Simulation summary

When a dilute Cr solute in trigonal V6C5 (P3112) is calculated with r²SCAN, the heat of solution of Cr on V's site is 0.12 eV, the heat of solution of Cr on V's site at saturation is 0.12 eV and the change of volume by one atom of Cr on V's site is -0.2 Å³.